DFT results

formula	symmetry	method	result
Ta4ZnC3	P63/mmc	r2SCAN	Ta–C nearest-neighbor distance 2.16 Å; Ta–Zn nearest-neighbor distance 2.83 Å
Ra2PbSbO6	Fm-3m	r2SCAN	Sb–O nearest-neighbor distance 2.01 Å; Pb–O nearest-neighbor distance 2.30 Å; Ra–O nearest-neighbor distance 3.05 Å
tetragonal Fe₅Rh₄Ir	P4/mmm, tetragonal	r2SCAN	Fe–Rh nearest-neighbor distance 2.59 Å; Fe–Ir nearest-neighbor distance 2.60 Å
orthorhombic Nb₂Ru₂In	Cmcm, orthorhombic	r2SCAN	Nb–Ru nearest-neighbor distance 2.65 Å; Ru–In nearest-neighbor distance 2.76 Å; smallest niobium–niobium separation d_min 2.77 Å
C15H9BrN2O	P-1	r²SCAN+rVV10	C–H nearest-neighbor distance 1.08 Å; C–N nearest-neighbor distance 1.16 Å; C–O nearest-neighbor distance 1.23 Å; smallest carbon–carbon separation d_min 1.35 Å; C–Br nearest-neighbor distance 1.90 Å
orthorhombic La₂SbS₅Br	Pnma, orthorhombic	r2SCAN	smallest sulfur–sulfur separation d_min 2.08 Å; Sb–S nearest-neighbor distance 2.40 Å; La–S nearest-neighbor distance 2.98 Å; La–Br nearest-neighbor distance 3.15 Å
HfTi3Nb2	C2/m	r2SCAN	smallest titanium–titanium separation d_min 2.68 Å; smallest niobium–niobium separation d_min 2.69 Å; Hf–Ti nearest-neighbor distance 2.90 Å
monoclinic Sm₃Si₂O₆Cl₅	C2/m, monoclinic	r2SCAN	Si–O nearest-neighbor distance 1.61 Å; Sm–O nearest-neighbor distance 2.28 Å; Sm–Cl nearest-neighbor distance 2.71 Å
hexagonal Mg₁₅Cu	P6̄m2, hexagonal	r2SCAN	Mg–Cu nearest-neighbor distance 3.00 Å; smallest magnesium–magnesium separation d_min 3.04 Å
tetragonal Y₂Al₂Sn	P4/mbm, tetragonal	r2SCAN	smallest aluminum–aluminum separation d_min 2.55 Å; Al–Sn nearest-neighbor distance 2.87 Å; Y–Al nearest-neighbor distance 3.07 Å
rhombohedral La₂CoGaO₆	R3̄, rhombohedral	r²SCAN+U	Co–O nearest-neighbor distance 1.92 Å; Ga–O nearest-neighbor distance 1.96 Å; La–O nearest-neighbor distance 2.44 Å
Yb8Tl3	P-1	r2SCAN	Yb–Tl nearest-neighbor distance 3.08 Å
orthorhombic CsMoO₂Cl₃	Imma, orthorhombic	r²SCAN+rVV10	Mo–O nearest-neighbor distance 1.69 Å; Mo–Cl nearest-neighbor distance 2.37 Å; Cs–O nearest-neighbor distance 3.13 Å
monoclinic CoMn₃(PO₄)₄	Pm, monoclinic	r²SCAN+U	P–O nearest-neighbor distance 1.52 Å; Co–O nearest-neighbor distance 1.86 Å; Mn–O nearest-neighbor distance 1.86 Å
Y8P3Te3S	R-3m	r²SCAN+rVV10	Y–P nearest-neighbor distance 2.75 Å; Y–S nearest-neighbor distance 2.82 Å; Y–Te nearest-neighbor distance 3.08 Å
monoclinic C₈H₁₂Br₂O₄	P2₁/c, monoclinic	r²SCAN+rVV10	C–H nearest-neighbor distance 1.08 Å; C–O nearest-neighbor distance 1.21 Å; C–Br nearest-neighbor distance 1.99 Å
monoclinic Ca₁₅NiIr₄O₂₄	P2, monoclinic	r²SCAN+U	Ir–O nearest-neighbor distance 1.98 Å; Ni–O nearest-neighbor distance 2.11 Å; Ca–O nearest-neighbor distance 2.29 Å
monoclinic CsC₂O₂	C2/m, monoclinic	r2SCAN	C–O nearest-neighbor distance 1.25 Å; Cs–O nearest-neighbor distance 3.05 Å
monoclinic La₃Fe₂Al₃	C2/m, monoclinic	r2SCAN	Fe–Al nearest-neighbor distance 2.49 Å; smallest iron–iron separation d_min 2.49 Å; La–Fe nearest-neighbor distance 2.75 Å; La–Al nearest-neighbor distance 3.21 Å
tetragonal Ca₃YIn₁₂	P4/mmm, tetragonal	r2SCAN	Ca–In nearest-neighbor distance 3.28 Å; smallest indium–indium separation d_min 3.28 Å; Y–In nearest-neighbor distance 3.28 Å
tetragonal Co₃Pt	I4/mmm, tetragonal	r2SCAN	smallest cobalt–cobalt separation d_min 2.58 Å; Co–Pt nearest-neighbor distance 2.58 Å
monoclinic Li₂ScPaSe₄	P2/m, monoclinic	r2SCAN	Li–Se nearest-neighbor distance 2.73 Å; Sc–Se nearest-neighbor distance 2.76 Å; Pa–Se nearest-neighbor distance 2.85 Å
monoclinic Cs₂RbK₃Br₆	C2/m, monoclinic	r²SCAN+rVV10	K–Br nearest-neighbor distance 3.27 Å; Rb–Br nearest-neighbor distance 3.46 Å; Cs–Br nearest-neighbor distance 3.53 Å
cubic Rb₂CaPbF₆	Fm3̄m, cubic	r2SCAN	Ca–F nearest-neighbor distance 2.22 Å; Pb–F nearest-neighbor distance 2.40 Å; Rb–F nearest-neighbor distance 3.27 Å